First-principles data

formula	case	functional	remark	molecular adsorption energy (negative if bound) [eV]
Cu(100), with half a layer of Cl in fourfold hollows (c(2×2))	butanethiol adsorbed, in-plane cell area 1.01 nm²	rev-vdW-DF2//r2SCAN+rVV10	not checked against measurements	-0.39
methylated amorphous SiO2 (a model of SiOCH), with 2.8 Si-CH3 and 1.4 OH per nm²	RuO4 adsorbed on a full inhibitor layer of HCOOH (bound by HCOOH + OH* → CHO2* + H2O; 1.4 per nm²), less one molecule per cell,, 1.45 nm² cell	r2SCAN+rVV10	not checked against measurements; one patch of a glass that a learned potential made; the slab may have a lower form	-0.58
clean Ru(0001)	tricarbonyl(1,3-cyclohexadiene)ruthenium adsorbed on a full inhibitor layer of trimethoxy(propyl)silane (bound by Si(nPr)(OMe)3 → SiC6H15O3* + ½ H2; 1.9 per nm²), less one molecule per cell,, in-plane cell area 1.57 nm²	rev-vdW-DF2//r2SCAN+rVV10	not checked against measurements	-0.93
clean W(110)	(cyclopentadienyl)tris(dimethylamido)hafnium adsorbed on a full inhibitor layer of HCOOH (bound by HCOOH → CHO2* + ½ H2; 7.4 per nm²), less one molecule per cell,, in-plane cell area 1.48 nm²	r2SCAN+rVV10	not checked against measurements	-1.04
amorphous Al2O3 with 7.2 OH per nm²	bis(cyclopentadienyl)dihydridomolybdenum adsorbed on a full inhibitor layer of (dimethylamino)trimethylsilane (bound by SiMe3(NMe2) + H* → SiC3H9* + C2H7N; 2.7 per nm²), less one molecule per cell,, 1.11 nm² cell	ωB97M-V//r2SCAN+rVV10	not checked against measurements; one patch of a glass that a learned potential made; the slab has a lower form	-1.00
a-Si₃N₄ with an areal density of 4.3 per nm² for NH₂ and 4.3 per nm² for NH	tris(acetylacetonato)ruthenium adsorbed on a full inhibitor layer of acetic acid (bound by AcOH + NH2* → C2H3O2* + NH3; 4.3 per nm²), less one molecule per cell,, in-plane cell area 1.16 nm²	rev-vdW-DF2//r2SCAN+rVV10	not checked against measurements; one patch of a glass that a learned potential made; the slab has a lower form	-1.06
clean (100) surface of TiN	methanesulfonic acid adsorbed, in-plane cell area 1.16 nm²	rev-vdW-DF2//r2SCAN+rVV10	not checked against measurements	-0.80
amorphous HfO₂ with 6.7 OH per 100 Å² of surface	tetrakis(ethylmethylamido)hafnium adsorbed, in-plane cell area 1.19 nm²	r2SCAN+rVV10	not checked against measurements; a lower, reacted state exists; crowded by its periodic images; includes a rearrangement of the surface; one patch of a glass that a learned potential made	-2.19
clean Mo(110)	1-hexene adsorbed, in-plane cell area 1.12 nm²	r2SCAN+rVV10	-	-2.31